Computed values

compound; symmetry; system; theory; remark; cell volume per atom [Å^3/atom]
SnCl3; C2/m; at 4 GPa; PET-OMAD-S+D3(BJ) (machine-learned potential); doubtful: the cells may differ in a second way, such as a distortion that only some of them made, so their differences needn't come from the stated change; 23.5